Simulation summary

Compound & Symmetry & System & Theory & Remark & Result \\
\hline
BiIn3Sb2Te9 & Cm & sheet, 1 layer & r2SCAN+D3(BJ) & - & mean NN distance 2.951 angstrom; thickness d from the bottommost to the topmost atom 7.259 angstrom; lattice parameter a 4.265 angstrom; cell parameter along the b axis 22.15 angstrom \\
Ag5Al & P-3m1 & (10-10) surface, 10.0 Å film & r2SCAN meta-GGA & - & mean NN distance 2.767 angstrom; extent of the slab's atomic coordinates along the surface normal 9.059 angstrom; closest atom–atom distance 2.666 angstrom \\
GaRhSr$_2$ & R3m & (11-20) face, 4.3 Å slab & r2SCAN meta-GGA & - & mean NN distance 2.669 angstrom; extent of the slab's atomic coordinates along the surface normal 3.000 angstrom; closest atom–atom distance 2.388 angstrom \\
hexagonal FeGe & P6/mmm & (10-11) face, 7.7 Å slab & DFT (PBEsol) & - & mean NN distance 2.353 angstrom; extent of the slab's atomic coordinates along the surface normal 7.797 angstrom; closest atom–atom distance 2.308 angstrom \\
GaIrRuCr & F-43m & (110) face, 6.3 Å slab & DFT (PBEsol) & not the ground state & mean NN distance 2.492 angstrom; extent of the slab's atomic coordinates along the surface normal 4.794 angstrom; closest atom–atom distance 2.381 angstrom \\
In3PAs2 & I-4m2 & (100) surface, 6.4 Å film & r2SCAN meta-GGA & - & mean NN distance 2.592 angstrom; extent of the slab's atomic coordinates along the surface normal 4.821 angstrom; closest atom–atom distance 2.538 angstrom \\
Ga$_4$Au$_2$Sr$_3$ & C2/m & (110) face, 8.3 Å slab & r2SCAN meta-GGA & - & mean NN distance 2.760 angstrom; extent of the slab's atomic coordinates along the surface normal 6.984 angstrom; closest atom–atom distance 2.550 angstrom \\
La$_2$BaSe$_3$ & P-3m1 & (10-10) face, 15.0 Å slab & r2SCAN meta-GGA & - & mean NN distance 3.001 angstrom; extent of the slab's atomic coordinates along the surface normal 13.69 angstrom; closest atom–atom distance 2.820 angstrom \\
Zn3SSeTe & Imm2 & (100) surface, 8.1 Å film & r2SCAN meta-GGA & - & mean NN distance 2.386 angstrom; extent of the slab's atomic coordinates along the surface normal 6.521 angstrom; closest atom–atom distance 2.282 angstrom \\
MnMoV$_2$ & - & (110)-oriented film, roughly 8 Å in thickness, outermost Mn sites occupied by Fe & DFT (PBEsol) & - & mean NN distance 2.457 angstrom; thickness d from the bottommost to the topmost atom 6.196 angstrom; nearest-neighbour distance from a substitution site to the rest of the slab 2.391 angstrom \\
MgTiN2 & R-3m & (11-20) surface, 4.5 Å film & HSE06 hybrid DFT & - & mean NN distance 2.013 angstrom; extent of the slab's atomic coordinates along the surface normal 2.993 angstrom; closest atom–atom distance 1.935 angstrom \\
Rb2Si2Se5 & C2/c & (010) surface, 8.0 Å film & DFT (PBEsol) & - & mean NN distance 2.494 angstrom; extent of the slab's atomic coordinates along the surface normal 7.119 angstrom; closest atom–atom distance 2.175 angstrom \\
In8TeS2Se5 & Pm & sheet, 1 layer & HSE06+D3 & - & mean NN distance 2.608 angstrom; thickness d from the bottommost to the topmost atom 5.621 angstrom; lattice parameter a 4.024 angstrom; cell parameter along the b axis 13.90 angstrom \\
CaBi2O4 & C2/m & (010) surface, 8.8 Å film & HSE06 hybrid DFT & - & mean NN distance 2.110 angstrom; extent of the slab's atomic coordinates along the surface normal 6.716 angstrom; closest atom–atom distance 2.013 angstrom \\
Ti$_2$Hf$_3$C$_2$N$_3$ & Imm2 & (010) face, 4.5 Å slab & r2SCAN meta-GGA & - & mean NN distance 2.151 angstrom; extent of the slab's atomic coordinates along the surface normal 2.518 angstrom; closest atom–atom distance 2.122 angstrom \\
CdTl$_2$GeSe$_4$ & I-42m & (001) face, 13.4 Å slab & r2SCAN meta-GGA & - & mean NN distance 2.632 angstrom; extent of the slab's atomic coordinates along the surface normal 13.07 angstrom; closest atom–atom distance 2.330 angstrom \\
Sn$_3$PdBa & - & (100)-oriented film, roughly 10 Å in thickness, outermost Pd sites occupied by Au & DFT (PBEsol) & - & mean NN distance 2.853 angstrom; thickness d from the bottommost to the topmost atom 7.676 angstrom; nearest-neighbour distance from a substitution site to the rest of the slab 2.675 angstrom \\
Fe$_8$Mn & I4/mmm & (100) face, 8.4 Å slab & DFT (PBEsol) & - & mean NN distance 2.378 angstrom; extent of the slab's atomic coordinates along the surface normal 6.912 angstrom; closest atom–atom distance 2.353 angstrom \\
Na2PtI6 & R-3 & sheet, 2 layers & rev-vdW-DF2 & - & mean NN distance 2.816 angstrom; thickness d from the bottommost to the topmost atom 9.528 angstrom; mean layer spacing 6.323 angstrom \\
Zn2TaN3 & Cmc21 & (100) surface, 9.7 Å film & HSE06 hybrid DFT & - & mean NN distance 1.931 angstrom; extent of the slab's atomic coordinates along the surface normal 7.994 angstrom; closest atom–atom distance 1.876 angstrom \\
In$_3$Ti$_2$ & P4/m & (110) face, 9.5 Å slab & r2SCAN meta-GGA & - & mean NN distance 2.875 angstrom; extent of the slab's atomic coordinates along the surface normal 9.745 angstrom; closest atom–atom distance 2.760 angstrom \\
NiCo$_2$VSi$_5$ & P3m1 & (11-20) face, 5.6 Å slab & r2SCAN meta-GGA & - & mean NN distance 2.268 angstrom; extent of the slab's atomic coordinates along the surface normal 3.955 angstrom; closest atom–atom distance 2.242 angstrom \\
MnMgGe & P4/nmm & (100) face, 5.7 Å slab & DFT (PBEsol) & - & mean NN distance 2.525 angstrom; extent of the slab's atomic coordinates along the surface normal 4.029 angstrom; closest atom–atom distance 2.405 angstrom \\
Pd$_7$Pt$_3$ & C2/m & (100) face, 20.6 Å slab & r2SCAN meta-GGA & - & mean NN distance 2.717 angstrom; extent of the slab's atomic coordinates along the surface normal 19.27 angstrom; closest atom–atom distance 2.631 angstrom \\